| Formula | Space group | Method | Density of states within about 0.2 eV of the Fermi energy [states/eV per atom] |
|---|---|---|---|
| Sn<sub>4</sub>CGe<sub>3</sub> | Amm2 | DFT-LDA | 0.242 |